Cu2HgGeSeS3 (Cm) | r²SCAN | field gradient Vzz (Hg) 10.6 ×10²¹ V/m² | field gradient's asymmetry (Hg) 0.45